ωB97M-V/SMD//B3LYP-D4 run on first transition state in the aqueous cleavage of the Mo-N bond of MoO2(OH)-NHMoO2OH (a cluster model of the oxidised surface of a nitride of Mo) by F⁻, 3 further explicit waters, etchant at 1 mol/L, a path on which the metal first binds the new group; at this point: Mo-F forms and H transfer finished: Mo-N Wiberg bond order (bond to the leaving group) = 0.58, intrinsic atomic orbital charge on the central Mo = 1.83 e, intrinsic atomic orbital charge on the leaving N = -0.98 e, Mo-F Wiberg bond order (forming bond) = 0.10